Simulation summary

Task: estimate the r²SCAN+rVV10//rev-vdW-DF2 result for Rh(hfac)(CO)2 adsorbed on Rh(211) precovered with 1.1 hfac per nm² (1.78 nm² cell, hfac: hexafluoroacetylacetonate) (remark: the same calculation in rev-vdW-DF2 missed its lab check on clean surfaces; the slab's lower magnetic state isn't used).
Answer: adsorption energy (negative if bound) -4.33 eV

Task: estimate the r2SCAN meta-GGA result for Ti on a Si site at the Σ5 (310)[001] symmetric tilt grain boundary of CaF2-type NiSi₂ (one segregated atom for every 0.92 nm² of boundary) (remark: not checked against measurements; the solute relaxes over 1 Å off that site).
Answer: segregation energy from a substitutional site in bulk NiSi2 (negative if bound) (most stable site) -0.72 eV

Task: estimate the r2SCAN meta-GGA result for brittle cleavage parallel to the (100) crystallographic plane of cubic CdTe (F-43m) (remark: this method missed its lab check; the clean faces are a reconstruction, which may need heat to form; may depend on the slab's thickness; leaves out plastic flow and lattice trapping).
Answer: Griffith mode-I fracture toughness (lowest over the crack front's directions) 0.167 MPa m^0.5 and Griffith mode-I fracture toughness (highest over the crack front's directions) 0.174 MPa m^0.5

Q: What does r2SCAN meta-GGA give for an O atom (bonded to 3 In and 1 Zn at 2.03 to 2.21 Å) in amorphous In-Zn mixed oxide with a molar In-to-Zn ratio of 2:1 (no defects, quench #3) (remark: such values missed their lab check; a learned potential made the glass)?
A: The quadrupole coupling C_Q of ¹⁷O is -2.36 MHz and the field-gradient asymmetry η is 0.81.

Task: estimate the rev-vdW-DF2 result for the dissociation of adsorbed SiH₃Cl into adsorbed SiH₂Cl and H on W-covered, Si-terminated tetragonal WSi₂(112) (18.5 W nm⁻²) (cell cross-section 1.24 nm^2) (remark: this method missed its lab check on clean surfaces' barriers; the surface itself rearranges; the layer rearranges into a higher form than its reference, and a lower one may exist; the layer is metastable; only an estimate, as no saddle converged; a reactant or product has no intact minimum; the clean surface's value is doubtful; it binds differently on the clean surface).
Answer: energy of the transition state less that on the clean surface, both relative to the gas -2.55 eV

Q: What does r²SCAN on HSE06 geometries give for a complex of a missing nitrogen atom and a sulfur dopant on a nitrogen site (VN–SN) in AlN (charge +1, spin 1/2, about C1 symmetry, nucleus: S with 4 Al at 2.21 to 2.27 Å, part of the defect, 2.27 Å from the atom with the most spin)?
A: The quadrupole coupling eQVzz/h of ³³S is -3.63 MHz and the net spin on the atom (in its Voronoi cell) is 0.005 electrons.

Task: estimate the r²SCAN+rVV10 result for a C atom (in CHFeO2; bonded to H and 2 O) of the adsorbed product of the step O-Fe(C5H5)* + HCOOH → O-Fe(O2CH)* + CpH (earlier: FeCp2 binds at O-H and loses Cp as CpH) on low-cristobalite SiO₂ (101) facet terminated by single silanols at 4.9/nm² (surface concentration Γ = 0.61 nm⁻²) (remark: the product may have lower forms).
Answer: bond length C-H 1.10 Å, bond length C-O 1.26 Å and height above the adsorbate-free surface's top heavy atom 2.6 Å

Q: What does r2SCAN meta-GGA give for Zr at the Ru(0001)/TiN(111) coincidence interface with Ti-terminated TiN (1 solute per 1.01 nm², 16:13 surface unit cell match, twist angle 13.9°, TiN strain 0.3% and 0.3%) (remark: not checked against measurements; an idealized interface, with no sites tried inside the TiN; the conductor would break within itself first)?
A: The free-surface segregation energy from a substitutional site in bulk Ru (negative if bound) (solute on the TiN fracture surface) is 0.89 eV.

Q: What does HSE06-D3(BJ)//r²SCAN+rVV10 give for the reaction Sc* + 3 F* + 2 Si(CH3)3(OCH3)(g) → Sc vacancy + ScF(OCH3)2(g) + 2 SiF(CH3)3(g) at a top Sc atom (originally bonded to 6 F) on ScF3(100) at its sixfold site (1.62 nm² cell) (remark: r2SCAN+rVV10 missed its lab check on which materials etch; includes a rearrangement of the surface; the vacancy's form may be peculiar to r2SCAN+rVV10)?
A: The overall reaction energy per atom removed is 5.02 eV.

Task: estimate the r2SCAN meta-GGA result for antipolar orthorhombic (Pbca) ZrO₂ doped with 6.25 cat.% Ba, charge-compensated by oxygen vacancies on 3.12% of the O sites (in-plane lattice fixed to the polar phase's (001) plane at 0% biaxial strain, most stable orientation of this phase, one Zr₃₀Ba₂O₆₂ special quasirandom structure) (remark: not checked against measurements).
Answer: energy relative to the polar Pca21 film -18.8 meV per formula unit

Task: estimate the RPBE//rev-vdW-DF2 result for SiH₂I₂* → SiHI₂* + H* on Br-precovered, Si-terminated NbSi₂(10-12) (6.5 Br/nm²) (cell cross-section 1.53 nm^2) (remark: the surface itself rearranges; the layer rearranges into a higher form than its reference, and a lower one may exist; the barrier may be far too high, as the top wasn't joined to the reactant; no saddle, as the path falls straight to the products).
Answer: energy of the proposed path's top above the separately adsorbed products 1.10 eV and energy of the proposed path's top relative to the gas-phase reactant 2.50 eV

Q: What does r²SCAN ΔSCF give for an In atom (with a share of the trapped electrons; neighbours O at 2.09, 2.15, 2.19 and 2.45 Å; nearest metal Zn at 2.65 Å; 1.82 Å from the defect) at an O vacancy holding one H (charge -1; as H on metal; the missing O was bonded to 2 In, 1 Ga and 1 Zn; nearest metals In at 1.8 Å, Zn at 1.9 Å, Ga at 2.3 Å, In at 2.6 Å and Zn at 3.0 Å) in a-InGaZnO₄ (remark: not checked against measurements; a learned potential made the glass; it may ionize in a larger cell; metals trap two of the electrons, and in HSE06 such forms are almost never as stable as charge +1; without the cell's charged background, about 0.2 eV higher per unit of positive charge)?
A: The core-level In 3d binding-energy shift (relative to its element's mean in the defect-free film) is -1.19 eV.

Q: What does HSE06 ΔSCF on r²SCAN+rVV10 geometries give for a surface Zn atom (bonded to 4 O; 1.2 Å below the adsorbate-free surface's top heavy atom) beside intact adsorbed iPrOH on hydroxyl-terminated wurtzite ZnO(0001) with bridging OH at a surface density of 5.6 nm⁻² (surface concentration Γ = 0.92 nm⁻²) (remark: the slab has an unscreened polarization field; the slab's own field lowers the top's lines by roughly 0.2 eV against the substrate's; at best metastable, as a reacted form is lower; a bond of the surface opens)?
A: The core-level Zn 2p3/2 binding-energy shift (relative to the substrate's own line) is 0.21 eV.

Task: estimate the r²SCAN ΔSCF on r²SCAN+rVV10 geometries result for a surface Hf atom (bonded to 6 O, and to O of the adsorbate; 1.6 Å below the adsorbate-free surface's top heavy atom) beside the adsorbed product of the step Ru(dmbd)(CO)3 → Ru(dmbd)(CO)2* + CO (dmbd = 2,3-dimethylbutadiene) on HfO₂(-111) (monoclinic, hydroxylated, 2.3 terminal OH nm⁻² + 2.3 bridging OH nm⁻²) (surface concentration Γ = 0.76 nm⁻²) (remark: its lab check passed, but had no case like this; its calibration, in a metal, may not carry over; the product may have lower forms; less sure for a transition metal in a compound).
Answer: core-level Hf 4f7/2 binding energy (from the vacuum level of the adsorbate-free surface, calibrated to one measured line) 21.63 eV

Task: estimate the PBE0-D3(BJ)/SMD//B3LYP-D4 result for the aqueous oxidation of the Si-Si bond of Si(OH)F-Si on an edge of a ten-atom cage cut from silicon and capped with H, as on a (100) face (a cluster model of silicon) by peracetic acid with HF (3 further explicit waters, etchant at 1 mol/L, its parts already together, multistep oxidation) (remark: this method missed its lab check; the change with temperature is unreliable).
Answer: log10 of the Eyring rate per bond in s⁻¹ (80 °C, 1 mol/L of preassociated etchant) 3.7

Q: What does PBEsol ΔSCF on r²SCAN+rVV10 geometries give for a surface Co atom (bonded to 7 Si, and to W of the adsorbate; 0.4 Å below the adsorbate-free surface's top heavy atom) beside intact adsorbed WCl5 on pristine CoSi₂(111) terminated by a complete Si–Co–Si triple layer (surface concentration Γ = 0.91 nm⁻²) (remark: its lab check passed, but had no case like this; may be in another magnetic state; at best metastable, as a reacted form is lower)?
A: The core-level Co 2p3/2 binding-energy shift (relative to the substrate's own line) is 0.14 eV.